GaV3O9 [C2/c] / HSE06 / calculated band gap: 4.11 eV